Calculated properties

Calculations on the bimolecular oxidative-addition reaction between Pt(CH₂CHCH₂)₂(g) and HBr(g) producing PtH(CH₂CHCH₂)₂Br(g) with PW6B95-D3(BJ)//ωB97X-D3(BJ) (remark: the same calculation in ωB97M-V missed its lab check on activation energies) yield an activation enthalpy ΔH‡ at 298 K for the singlet pathway from isolated reactants of 55.0 kJ mol⁻¹.
Calculations on the reaction Si-O + CH3OH → Si-OCH3 + H-O of one molecule with one Si-O bond in porous organosilicate glass (SiCOH) with two methyl groups to three Si (modelled as Si27C18O45H54) (at the bond with the lowest transition state found) with r²SCAN+rVV10 (remark: barely checked against measurements; the glass is a bond-switching model; probably about 0.2 eV too low, to judge by coupled cluster on molecules) yield a transition-state energy above the molecule's lowest state beside the bond of 1.10 eV.
Calculations on a vacancy of Sc next to interstitial H in cubic Sc2O3 (Ia-3) (charge -2, C1 symmetry, local vibrational mode: the 3rd highest of 3, a bend or wag of H across its bond to O) with HSE06 at r²SCAN's lattice yield a wave number within the harmonic approximation of 787 1/cm.
With DD-r²SCAN, we obtain for C at an interstitial site in monoclinic O₂Zr (P2₁/c, monoclinic) (net spin moment: 1 μB for charge -1, 0 μB for charge -2, metastable defect configuration for charge -1) (remark: one charge is never the lowest (negative U); the host also self-traps holes; such barriers missed their lab check, and real ones can be far lower) a Marcus activation energy for hole capture by the defect in charge state -2 of 1.42 eV.
With r²SCAN with a full core hole, we obtain for an O atom (neighbours Ga at 1.90 Å (which has 5 O), Zn at 1.91 Å (5 O), Zn at 1.92 Å (4 O)) in non-crystalline In–Ga–Zn oxide with [In]:[Ga]:[Zn] = 2:1:3 (defect-free quenched configuration #2, spectral broadening 1 eV, measured ZnO peak used as the energy calibration standard) (remark: not checked against measurements; a learned potential made the glass) an O K-edge absorption cross section at the 1st of 2 peaks of 0.90 Mb and an O K-edge XAS intensity at the top of peak 2 of 2 (as a cross section) of 0.85 Mb.
With PBE0-D3(BJ) on r²SCAN+rVV10 geometries, we obtain for the reaction Al-O + HBr → Al-Br + H-O of one molecule with one Al-O bond in Al₂SiO₅ in the amorphous state (one site picked for a low TS, d(Al–O) = 2.09 Å, CN(attacked Al) = 5 O, CN(leaving O) = 1 Si + 2 Al, angles to the bond at O = 92°, 132°) (remark: the same calculation in r2SCAN+rVV10 missed its lab check on reaction energies; a learned potential made the glass; the search is unsure in glasses with a metal) an E(product) − E(empty glass) − E(free molecule) of -0.41 eV.
Calculations on an ordered alloy formed by replacing 1 out of every 8 In atoms with Ga in InP (F4̄3m, cubic) (charge-neutral In₇GaP₈ cell with F4̄3m symmetry, under [111] uniaxial tensile stress, remaining stresses zero) with HSE06 on r²SCAN geometries (remark: not checked against measurements; a rough estimate, from a coarse k-mesh; earlier instabilities weren't tested) yield an ideal tensile strength (ITS) estimate at the critical strain from r2SCAN of 12.0 GPa.
Calculations on S atom adsorption on the (0001) surface of hexagonal Ru (P6₃/mmc, hexagonal) (bulk-terminated (011̄9) vicinal with A and B steps in alternation, average terrace 10.5 Å, step-bound S at the A step (square-microfacet close-packed step), S spacing 8.1 Å along the step, 2 foot + 2 edge + 1 terrace Ru neighbours) with r²SCAN+rVV10 on rescaled PBEsol geometries (remark: not checked against measurements) yield an energy relative to the most stable terrace site of -0.28 eV.
Calculations on the reaction Zn-O + H2 → Zn-H + H-O of one molecule with one Zn-O bond in Zn₂SiO₄ in the amorphous state (one site picked for a low TS, d(Zn–O) = 3.4 Å, CN(attacked Zn) = 3 O, CN(leaving O) = 1 Si + 1 Zn, angles to the bond at O = 107°, 120°) with rev-vdW-DF2 on r²SCAN+rVV10 geometries (remark: barely checked against measurements; a learned potential made the glass; other bonds change too; probably about 0.2 eV too low, to judge by coupled cluster on molecules; the search is unsure in glasses with a metal; reducing the cations instead may be far more favourable; the attacked bond doesn't fully break; counted from a lower form of the glass) yield an energy of the activated complex relative to the free gas and the bare glass of 0.15 eV.
Calculations on gaseous SbPhCl2 (name: dichloro(phenyl)antimony) with binary-encounter-Bethe (BEB) theory on G0W0 levels//ωB97X-D3(BJ) (remark: not checked against measurements) yield a Maxwellian-averaged ionization rate coefficient at an electron temperature of 2 eV of 7.6e-16 m³/s, a Maxwellian-averaged ionization rate coefficient at an electron temperature of 3 eV of 6e-15 m³/s, a Maxwellian-averaged ionization rate coefficient at an electron temperature of 5 eV of 3.8e-14 m³/s and a Maxwellian-averaged ionization rate coefficient at an electron temperature of 10 eV of 1.9e-13 m³/s.
Calculations on an O atom (neighbours Ga at 1.82 Å (which has 4 O), Ga at 1.89 Å (4 O), In at 2.08 Å (5 O); 3.35 Å from the defect) at an O vacancy holding one H (charge +1; as H on metal; the missing O was bonded to 1 In and 2 Ga; nearest metals Ga at 1.7 Å, Ga at 2.1 Å, In at 2.5 Å, Ga at 3.0 Å and Zn at 3.6 Å) in non-crystalline In–Ga–Zn oxide with [In]:[Ga]:[Zn] = 3:2:1 with HSE06 ΔSCF on r²SCAN geometries (remark: not checked against measurements; a learned potential made the glass; without the cell's charged background, about 0.2 eV higher per unit of positive charge) yield an O 1s core-level binding energy shift relative to the O average in the defect-free film of 0.20 eV.
With r²SCAN+rVV10, we obtain for the band of the symmetric N-H stretch of weakly hydrogen-bonded NH2 bonded to Si (one mode per cell) at the reacting site before the step N-H* + B2H6 → N-B2H5* + H2 on NH₂/NH-terminated β-Si₃N₄(0001) (6.0 NH₂ nm⁻², 6.0 NH nm⁻²) (computational cell 1.5 nm² in area) (remark: such values missed their lab check in r2SCAN+rVV10; rough for a hydrogen-bonded group) an anharmonic frequency (Morse estimate) of 3340 1/cm.
With rev-vdW-DF2, we obtain for the reaction Al(CH3)2Cl* → Al(CH3)Cl* + CH3* on Al/Ni-terminated NiAl(110) precovered with 3.2 PF3 per nm² (0.94 nm² cell) (remark: this method missed its lab check on clean surfaces' barriers) an E_a,app (from the gas-phase reactant) of -0.52 eV and a transition-state destabilisation relative to the clean surface, both energies referenced to the gas (positive = less stable) of 0.37 eV.
Calculations on a C atom (bonded to H, 2 C and Ru; C-C 1.50 to 1.54 Å, C-Ru 2.15 Å; one of 2 alike) of intact adsorbed (benzene)(1,3-cyclohexadiene)ruthenium on bare (0001)-oriented cobalt surface (surface concentration Γ = 1.19 nm⁻²) with r²SCAN+rVV10 (remark: partly dissociated, with a bond stretched by over 18%) yield a bond distance R(C–H) of 1.09 angstrom and a z − z(top heavy atom of the adsorbate-free surface) of 2.8 angstrom.
Calculations on a loss peak (mostly the O-H stretch of hydrogen-bonded OH bonded to Si) in the infrared difference spectrum (after less before, reacting groups only, field normal to the surface, 20 cm-1 line width) of the step O-MoCl4* + N2H4 → O-MoCl3(NHNH2)* + HCl (earlier: MoCl5 binds at O-H and loses Cl as HCl) on SiO₂(101) (α-cristobalite, 4.9 single silanols/nm²) (computational cell 1.6 nm² in area) with r²SCAN+rVV10 (remark: not checked against measurements; the product may have lower forms) yield a decrease in IR intensity per cell (single-line equivalent, matched by peak height) of 70 km/mol.
Calculations on monoclinic Hf₀.₂₅Zr₀.₇₅O₂, space group P21/c, with Si substituted on 6.25% of the cation sublattice (fully relaxed Zr₂₃Hf₇Si₂O₆₄ supercell, one special quasi-random structure) with r²SCAN+rVV10 yield a lattice angle β of 100.1 ° and a V/N_cation of 34.91 Å3.
Calculations on Au at a substitutional site paired with Fe at an interstitial site in Si (charge +1, spin 1, about Cs symmetry, nucleus: Si with 4 Si at 2.35 to 2.36 Å, 4.94 Å from the atom with the most spin) with r²SCAN on HSE06 geometries (remark: may be spin-contaminated; the isotropic part lacks core polarization) yield an isotropic HFCC of ²⁹Si of 9.55 MHz and an A_dip(²⁹Si) (A∥ = A_iso + 2A_dip) of 1.29 MHz.
Calculations on rutile GeO2 (P42/mnm) with Sn on 2.08% of the Ge sites (7.5×10²⁰ cm⁻³) (periodic array of neutral dopants, at the undoped r2SCAN lattice, no spin-orbit coupling) with LAK on r²SCAN geometries (remark: not checked against measurements) yield a valence-band shift ΔE_v relative to the undoped crystal, aligned at the host cores of -0.007 eV, a VBM spectral weight of 99 %, a VBM weight on Sn of 0.0 %, a conduction-band shift ΔE_c relative to the undoped crystal, aligned at the host cores of 0.045 eV, a spectral weight retained by the conduction band edge of 99 % and a proportion of the CBM wavefunction residing on Sn of 1.1 %.
With PBEsol + non-self-consistent spin-orbit coupling on rescaled r²SCAN geometries, we obtain for a free-standing 1.12 nm thick (100) film of TaC (Fm-3m) (5 atomic layers, 300 K, current along [001]) (remark: not checked against measurements) a ballistic conductance per unit width G/W of 13.5 G₀/nm, an area-normalized ballistic conductance of 0.940 ×10¹⁵ S/m², a specific ballistic conductance (G/A) divided by its bulk value of 0.992 and a conductivity relative to bulk at the same constant relaxation time of 0.770.
With r²SCAN+rVV10, we obtain for a single Nb adatom at an A step (with a square microfacet) of Ni(111) (remark: the adatom is metastable, as it's lower once it enters or rearranges the surface) an energy change for attachment to the step from the lower terrace, relative to the terrace site of -1.387 eV.
Calculations on an intermediate of the gas-phase ligand exchange Nb(N(CH3)2)5 + AlH(CH3)2 → NbH(N(CH3)2)4 + Al(N(CH3)2)(CH3)2 (singlet, with both the reactant and the product bonds) with ωB97X-D3(BJ) yield a r_Al–N (bond formed during the reaction) of 1.94 angstrom and a MBO of the Al–N bond that forms in the reaction of 0.63.
With HSE06 on r²SCAN geometries, we obtain for a Ga atom (bonded to 5 O; 3.26 Å from the defect) at an O vacancy holding one H (charge -1; as H on metal; the missing O was bonded to 1 Ga and 3 Zn; nearest metals Zn at 1.7 Å, Zn at 1.9 Å, Ga at 2.2 Å, Zn at 2.6 Å and Ga at 3.2 Å) in amorphous Ga-Zn-O with Ga:Zn = 1:1 (remark: such values missed their lab check; a learned potential made the glass; metals trap two of the electrons) a ⁷¹Ga quadrupole coupling constant (C_Q) of -14.8 MHz.
Calculations on those unreacted O-H bonds that were held in place (16 per cell) around the step O-H* + O-Hf(OH)3* → (O)2Hf(OH)2* + H2O (earlier: HfCl4 binds at O-H and loses Cl as HCl, then H2O replaces the grafted group's Cl with OH, releasing HCl (three times)) on hydroxyl-covered (0001) face of alpha-Al₂O₃ with 15.3 bridged OH groups/nm² (computational cell 1.4 nm² in area) with finite-field PBEsol (remark: not checked against measurements; the product may have lower forms; each bond is taken as a local mode) yield a total IR absorption intensity of these bonds' stretches in the step's product state (E-field along the surface normal) of 104 km/mol.
With r2SCAN meta-GGA, we obtain for an O atom (bonded to 3 In and 1 Ga at 2.03 to 2.40 Å) in amorphous In-Ga-O with In:Ga = 3:1 (non-defective cell, melt-quench realization 5) (remark: such values missed their lab check; a learned potential made the glass) an oxygen-17 quadrupolar coupling C_Q of -2.96 MHz and an electric field gradient asymmetry parameter of 0.66.